Q: What does HSE06 give for Pt-substitutional Fe in freestanding ML 1T-PtS2 (remark: a charge is only barely stable; such values missed their lab check)?
A: The transition level above valence band (+1/0) is 0.07 eV, the transition level below conduction band (+1/0) is 2.62 eV and the transition level relative to the vacuum level (+1/0) is -6.94 eV.

Task: estimate the HSE06 result for a Bi atom occupying a Se lattice site in zinc monoselenide (remark: spin-orbit coupling matters here, and is left out; a charge may not be stable; the host's gap may be too narrow; not checked against measurements).
Answer: transition level above valence band (+3/+1) 0.04 eV and transition level below conduction band (+3/+1) 2.38 eV

Task: estimate the r2SCAN+rVV10 result for the Si adatom defect in free-standing monolayer InSe (remark: the same atoms are lower as another defect; such values missed their lab check).
Answer: transition level above valence band (+1/0) 1.14 eV, transition level below conduction band (+1/0) 0.93 eV, transition level relative to the vacuum level (+1/0) -5.12 eV, transition level above valence band (0/-1) 1.78 eV, transition level below conduction band (0/-1) 0.29 eV and transition level relative to the vacuum level (0/-1) -4.49 eV

Q: What does HSE06 give for Nb substituting for Mo next to O substituting for Se in free-standing single-layer 2H-MoSe2 (remark: the carrier is lower when delocalised; such values missed their lab check)?
A: The transition level above valence band (+1/0) is -0.29 eV, the transition level below conduction band (+1/0) is 2.27 eV and the transition level relative to the vacuum level (+1/0) is -6.01 eV.

Q: What does DD-RSH-CAM give for a Si atom occupying an O lattice site in ordered Hf0.5Zr0.5O2 in P-1 (ordered alloy, Wyckoff position 2i with 1 Hf, 2 Zr and 1 O neighbors at an average distance of 2.20 Å) (remark: the carriers may be the host's own; a charge may not be stable)?
A: The transition level above valence band (-2/-3) is 6.03 eV and the transition level below conduction band (-2/-3) is 0.50 eV.

Task: estimate the r2SCAN result for a Mo atom occupying an Al lattice site in aluminium nitride (spin-polarized, total moment 1 μB at charge state +2 and 2 μB at charge state +1) (remark: this method missed its lab check).
Answer: transition level above valence band (+2/+1) 1.17 eV and transition level below conduction band (+2/+1) 3.73 eV

Q: What does HSE06 give for a Pt atom occupying a Ta lattice site in anosovite-type tritantalum pentanitride (8f site, 6-fold N coordination, ⟨d⟩ = 2.09 Å) (remark: spin-orbit coupling matters here, and is left out; less sure for a partly filled d or f shell; a charge may not be stable)?
A: The transition level above valence band (-1/-3) is 2.11 eV and the transition level below conduction band (-1/-3) is 0.16 eV.

Q: What does r2SCAN give for a single interstitial Ta atom in a-Al2O3 (cell average, taking the minimum-energy configuration from each cell) (remark: not checked against measurements; a learned potential made the glass)?
A: The transition level above valence band (+4/+3) is 1.93 eV, the transition level above valence band (+3/+2) is 2.64 eV, the transition level above valence band (+2/+1) is 3.38 eV and the transition level above valence band (+1/0) is 3.64 eV.

Q: What does HISS give for C on O's site in α-Al2O3 in R-3c (net spin 1 μB at charge +1 and 2 μB at charge 0) (remark: one charge is never the lowest (negative U); this method missed its lab check)?
A: The transition level above valence band (+1/0) is 3.35 eV and the transition level below conduction band (+1/0) is 6.10 eV.

Task: estimate the HSEsol result for the Y-Y pair (Y(Zr)–Y(Zr)) in zircon (ZrSiO4) (charge-state-specific ground-state geometry) (remark: the spin is unsure; not checked against measurements).
Answer: transition level above valence band (0/-1) 0.46 eV, pressure coefficient of the transition level's height above the valence band (0/-1) -2 meV/GPa and pressure coefficient of the transition level's depth below the conduction band (0/-1) 27 meV/GPa

Task: estimate the r2SCAN with HSE06 band edges result for a Sr atom occupying an Al lattice site in ordered Ga0.875Al0.125As in F-43m (ordered alloy) (remark: spin-orbit coupling matters here, and is left out; this method missed its lab check).
Answer: transition level above valence band (0/-1) 0.51 eV and transition level below conduction band (0/-1) 0.98 eV

Q: What does DD-r2SCAN give for the Cd-vacancy pair (Cd(Ga)–V(Ga)) in gallium mononitride (spin-polarized, total moment 2 μB at charge state +2 and 1 μB at charge state +1) (remark: the same atoms are lower as another defect)?
A: The transition level above valence band (+2/+1) is 0.81 eV and the transition level below conduction band (+2/+1) is 2.88 eV.